Simulation summary

formula	space group	case	theory	remark	result
gas-phase reaction Ru(C2H5)Cp(CO)2 + SiH3NHSiH3 → Ru(N(SiH3)2)Cp(CO)2 + C2H6	-	second reactant: a molecular model of an imide bridge; surface modeled: silicon nitride	ωB97M-V//ωB97X-D3(BJ)	not checked against measurements	H(products) − H(reactants) at 298 K -18.6 kJ/mol; ΔG$_{r}$ at 1 bar and 100 °C -4.6 kJ/mol; ΔG$_{r}$ at 1 bar and 200 °C -1.1 kJ/mol; ΔG$_{r}$ at 1 bar and 300 °C 2.4 kJ/mol; ΔG$_{r}$ at 1 bar and 400 °C 5.9 kJ/mol
luzonite-type Ga$_{0.75}$Al$_{0.25}$As	-	vanadium substitutional on Ga, alloy with ordered site occupancies	r2SCAN with HSE06 band edges	such peaks were too low in GaN; this method missed its lab check on levels	peak photon energy emitted if hole capture by the -1 charge state is radiative 1.31 eV
bare β-Si3N4(0001)	-	C atom (in C10H29N5Ta; bonded to 3 H and N; C-N 1.51 Å; one of 2 alike) of reacted Ta(NMe2)5 (split into C8H23N4Ta (on N and Si), H (on N) and C2H6N (on Si)), coverage 0.67 per nm²	PBEsol ΔSCF on r2SCAN+rVV10 geometries	its lab check passed, but had no case like this; the surface is metastable, as it has a lower form; other products may be lower	E$_{B}$(C 1s) (adsorbate-free surface E$_{vac}$ = 0, calibrated to one experimental line) 290.34 eV
amorphous Ga-Zn oxide (Ga:Zn = 2:1)	-	O atom (bonded to 3 Ga and 1 Zn; 3.48 Å from the defect) at interstitial H (charge +1; as a hydroxyl; nearest metals Ga at 2.5 Å, Ga at 2.6 Å, Ga at 2.7 Å, Zn at 2.9 Å and Ga at 2.9 Å)	r2SCAN meta-GGA	such values missed their lab check; a learned potential made the glass; includes a lasting rearrangement of the glass	¹⁷O QCC (C_Q) -3.47 MHz; electric field gradient asymmetry parameter 0.44
substrate-free HfO$_{2}$ film with a thickness of 4 cation layers, cut parallel to the (011) plane of the polar Pca21 crystal	-	P ∥ c, 3 H$_{2}$O(ads) per face and 1 H⁺ transferred (+ face → − face) per 37 Å² cell	r2SCAN+rVV10	not checked against measurements; the bare film is only metastable; some molecules are loosely bound and turn easily; sensitive to the arrangement of H	change in ionization potential relative to the bare film (from the bulk VBM, averaged over both surfaces) 0.05 eV
Si(111) with a monolayer of Br (one on each outermost Si atom)	-	etch step (*Si)3SiBr + H2O(g) → (*Si)3Si(OH) + HBr(g) (H2O replacing Br), 1.15 nm² surface cell	r2SCAN+rVV10	not checked against measurements	ΔE$_{ads}$ prior to reaction (< 0 when bound) -0.17 eV; energy of reaction for infinitely separated reactants and products 0.06 eV; energy change on forming the adsorbed products from the separated reactants -0.24 eV; desorption energy of the gas-phase product 0.31 eV
wurtzite gallium nitride	No. 186	vacancy–In complex (Vac$_{N}$–In$_{Ga}$), charge +2, spin 1/2, about Cs symmetry, nucleus: Ga with 4 N at 1.92 to 2.01 Å, 5.19 Å from the atom with the most spin	HSE06 hybrid DFT	rough, as it's sensitive to the k-mesh; the isotropic part lacks core polarization	gallium-69 hyperfine parameter along the principal axis of weakest coupling 15.9 MHz; middle principal value of A(⁶⁹Ga) by magnitude 16.1 MHz; largest-magnitude principal value of the ⁶⁹Ga hyperfine tensor 20.7 MHz
amorphous form of Ga$_{2}$O$_{3}$	-	Ga atom (bonded to 6 O; 3.91 Å from the defect) at an O vacancy (charge +2; the missing O was bonded to 3 Ga; nearest metals Ga at 1.6 Å, Ga at 2.1 Å, Ga at 2.2 Å, Ga at 3.1 Å and Ga at 3.3 Å)	LAK on r2SCAN geometries	such values missed their lab check; a learned potential made the glass; includes a lasting rearrangement of the glass	⁷¹Ga quadrupolar coupling constant C_Q -11.5 MHz
wurtzite aluminum nitride	No. 186	Zn–Ge complex (Zn$_{Al}$–Ge$_{Al}$), charge -1, spin 1/2, about C1 symmetry, nucleus: N with 3 Al at 1.87 to 1.89 Å and 1 Ge at 1.99 Å, 1.99 Å from the atom with the most spin	HSE06 hybrid DFT	this charge is never the stable one	isotropic part of the nitrogen-14 hyperfine tensor 76.7 MHz; nitrogen-14 anisotropic hyperfine parameter (A∥ − a)/2 6.52 MHz; ¹⁴N nuclear quadrupole coupling constant 1.40 MHz; asymmetry parameter η 0.20; spin-up minus spin-down electron count in the atom's Voronoi cell 0.149 electrons; s-orbital spin population in the atom's PAW sphere 0.025 electrons
rutile TiO2	P42/mnm	Sc on Ti's site, charge -1, atom: O with 2 Ti at 1.90 to 1.91 Å and 1 Sc at 2.07 Å, 2.1 Å from the defect	PBEsol ΔSCF on r2SCAN geometries	such values missed their lab check	O 1s core-level shift relative to the perfect crystal -0.11 eV
isolated Ti atom adsorbed at the B-type ledge of Au(111) (triangular microfacet geometry)	-	-	transition-state theory on PBEsol with r2SCAN+rVV10's prefactor	the same calculation in r2SCAN+rVV10 missed its lab check on barriers; the adatom is metastable, as it's lower once it enters or rearranges the surface; the prefactor is assumed, and may be tenfold off	step-edge diffusion hop rate per path along the lower side of the step at 25 °C 5.8e+06 s⁻¹; step-edge diffusion hop rate per path along the lower side of the step at 100 °C 8.2e+07 s⁻¹; step-edge diffusion hop rate per path along the lower side of the step at 250 °C 1.7e+09 s⁻¹; step-edge diffusion hop rate per path along the lower side of the step at 400 °C 9.1e+09 s⁻¹
fluorite CoSi$_{2}$ Σ3 (112)[1$\bar{1}$0] symmetric tilt grain boundary with Ti replacing Co	-	solute concentration per unit boundary area: 0.96 nm⁻²	PBEsol + Landauer transport	the same calculation in r2SCAN missed its lab check on pure metals' clean boundaries; may not be converged	solute contribution to the specific grain boundary resistance 0.1 fΩ m²; resistance–area product (RA) 1.70 fΩ m²; electron reflection coefficient R (mean) 58.1 %; Landauer conductance per unit area 0.3420 ×10¹⁵ S/m²
ordered Mg$_{0.75}$Cd$_{0.25}$Te	No. 215	Zn substitutional on Mg, alloy with ordered site occupancies	DD-RSH-CAM	a charge may not be stable; a further charge may be stable	highest thermodynamically stable charge state 2 e; lowest stable net charge 0.00 e
the reactant complex of the gas-phase ligand exchange Ti(CH3)Cl3 + AlI3 → TiCl3I + Al(CH3)I2	-	singlet	PBE0-D3(BJ)//ωB97X-D3(BJ)	not checked against measurements	298 K enthalpy referenced to the isolated reactants -63.0 kJ/mol
amorphous In-Ga oxide (In:Ga = 3:1)	-	O atom (neighbours Ga at 1.91 Å (which has 5 O), In at 2.07 Å (5 O), In at 2.17 Å (5 O); 2.17 Å from the defect) at an O vacancy (charge 0; the missing O was bonded to 3 In and 1 Ga; nearest metals In at 1.8 Å, In at 2.0 Å, Ga at 2.1 Å, In at 2.7 Å and Ga at 3.7 Å)	LAK ΔSCF on r2SCAN geometries	not checked against measurements; a learned potential made the glass; it may ionize in a larger cell	O 1s XPS binding energy shift vs. the mean over O atoms in the defect-free film 0.16 eV
antiparallel BL MgI$_{2}$ in the AbC AcB → AbC BaC sliding transition	-	stacking notation starts at the bottom, capitals mark anions	optB86b-vdW	not checked against measurements; sensitive to the choice of valence shells	binding energy between the layers 15.62 meV Å⁻²; E$_{barrier}$ for interlayer sliding 15.08 meV per unit cell; barrier height per unit area along the sliding path 1.013 meV Å⁻²; τ$_{max}$ for interlayer sliding 214 MPa
the first intermediate in the aqueous cleavage of the Ti-O bond of Ti(OH)3-OSi(OH)3 (a cluster model of a silicate of Ti) by HF	-	3 further explicit waters, etchant at 1 mol/L, a path on which the metal first binds the new group; at this point: with the bond whole and a new group other than water on the metal	B3LYP-D4/C-PCM	-	angle θ between the newly formed bond and the bond to the leaving group (LG) 160 deg
Pt$_{2}$Si (diplatinum silicide)	No. 139	substrate-free layer, 0.4 nm thick, parallel to the (001) plane, 3-atomic-layer slab, Si termination on both surfaces, 300 K, current ∥ [010]	RPBE on rescaled r2SCAN geometries	not checked against measurements	conductance per unit width in the ballistic limit (Fermi energy shifted by -0.2 eV) 1.37 G₀/nm; conductance per unit width in the ballistic limit (Fermi energy shifted by -0.1 eV) 1.48 G₀/nm; conductance per unit width in the ballistic limit (Fermi energy shifted by +0.1 eV) 1.63 G₀/nm; conductance per unit width in the ballistic limit (Fermi energy shifted by +0.2 eV) 1.68 G₀/nm
Nb (niobium)	No. 229	Rh diffusion by exchange with a vacancy, replacing niobium, with a niobium-site vacancy as its partner	RPBE on r2SCAN geometries	not checked against measurements	barrier to long-range 3D migration 1.45 eV; highest transition-state energy among the impurity hops, referenced to the ground-state impurity–vacancy complex 1.45 eV; solute–vacancy binding energy (positive = attractive) 0.22 eV
bare germanium (100) with p(2×2) dimer buckling	-	one impact of a neutral 15 eV Ar atom, perpendicular incidence, impact site 0.1 Å from the centre of the largest hollow among the top atoms, path missing Ge (1.6 Å below the top) by 1.88 Å and Ge (3.0 Å below the top) by 0.26 Å, slab temperature 0 K, depth origin at the host's highest atom, increasing downward	r2SCAN molecular dynamics	one trajectory, not a mean	potential energy change at 49.8 fs 10.81 eV; potential energy change at 67.3 fs 7.01 eV; potential energy change at 106.3 fs 6.28 eV; potential energy change at 124.3 fs 7.26 eV; potential energy change at 142.3 fs 8.40 eV; potential energy change at 178.3 fs 9.83 eV
(chd)Ru* + O* -> (cyclo[CH$_{2}$CHCHCHCHCH])Ru* + OH* on ruthenium(10$\bar{1}$5)	-	chd: 1,3-cyclohexadiene	harmonic transition-state theory on rev-vdW-DF2	this method missed its lab check on barriers; an adsorbate's ring lies on the surface, and has nearly left its metal; the barrier may be far too high, as the path may not begin at the reactant's lowest pose	log10 of the site-normalized backward rate constant in s⁻¹ at unit coverages, 300 °C 1.5
Ir(cyclo[C(CH$_{2}$)CHCHCHCH])(a) → Ir(a) + cyclo[C(CH$_{2}$)CHCHCHCH](a) on the Ir(211) facet precovered by O at 3.7 per nm²	-	surface cell area 1.09 nm²	optB88-vdW//rev-vdW-DF2	this method puts whole depositions too far uphill	ΔE of reaction with adsorbates at infinite separation 0.50 eV
bixbyite indium oxide	-	vacancy–Mg complex (Vac$_{In}$–Mg$_{In}$), most favourable atomic arrangement for each defect charge	HSE06 hybrid DFT	the pair may not be bound; an unsure charge correction; not checked against measurements	relaxation volume for q = -3, E$_{F}$ at the VBM 5.5 Å3; relaxation volume (charge state -3, electron reservoir at the CBM) -12.4 Å3
Ta-decorated Σ5 (310)[001] symmetric tilt grain boundary in bcc W	-	replacing W, 3.15 solute atoms per nm²	r2SCAN + Landauer transport	this method missed its lab check on pure metals' clean boundaries; may not be converged	solute contribution to the specific grain boundary resistance 0.1 fΩ m²; resistance–area product (RA) 1.23 fΩ m²; electron reflection coefficient R (mean) 51.8 %; Landauer conductance per unit area 0.4197 ×10¹⁵ S/m²